Computed values

formula & symmetry & system & functional & remark & smallest-magnitude principal value of the ¹⁷⁷Hf hyperfine tensor [MHz] & ¹⁷⁷Hf principal hyperfine coupling constant (middle by magnitude) [MHz] & principal component of A(¹⁷⁷Hf) with the largest absolute value [MHz] \\
\hline
HfO2 & Pca21 & F on O's site next to Ti on Hf's site, charge -1, spin 1, on the O site with 3 Hf at a mean 2.10 Å, about C1 symmetry, nucleus: Hf with 7 O at 2.06 to 2.29 Å, 3.48 Å from the atom with the most spin & HSE06 & hardly checked against measurements for such a metal; the electron may be partly the host's own; the isotropic part lacks core polarization & 2.51 & 2.70 & 2.98 \\
theta-Al₂O₃ & - & Hf incorporated on the Al sublattice paired with an Al-site vacancy, charge +1, spin 3/2, on the Al site with 4 O at a mean 1.77 Å and the Al site with 4 O at a mean 1.77 Å, about Cs symmetry, nucleus: Hf with 6 O at 1.98 to 2.16 Å, part of the defect, 3.41 Å from the atom with the most spin & HSE06 & the ground state is unsure; the isotropic part lacks core polarization & -4.08 & -5.91 & -6.38 \\
quartz (SiO₂) & P3₂21 & C incorporated on the Si sublattice paired with Hf incorporated on the Si sublattice, charge +1, spin 1/2, about C1 symmetry, nucleus: Hf with 4 O at 1.89 to 2.04 Å, part of the defect, 2.94 Å from the atom with the most spin & HSE06 & the isotropic part lacks core polarization & -0.89 & -0.95 & -1.20 \\
w-AlN & - & Ca incorporated on the Al sublattice paired with Hf incorporated on the Al sublattice, charge -1, spin 1/2, about C1 symmetry, nucleus: Hf with 5 N at 2.01 to 2.89 Å, part of the defect and with the most spin & HSE06 & hardly checked against measurements for such a metal; the orbital term is left out, and may be large; the isotropic part lacks core polarization & 105 & 108 & 170 \\